First-principles data

According to PBE, ordered AlP0.25As0.75 (R3m, no. 160) (at the lattice parameters of Ga4PAs3) has a nearest-neighbor distance averaged over all atoms of 2.447 Å and a mean Al-site bond distance (CN = 4) of 2.463 Å.